Computed values

With HSE06+BSE, we obtain for Mg2ZnO3 in P3m1 a n$_{BSE}$(589 nm) of 1.888.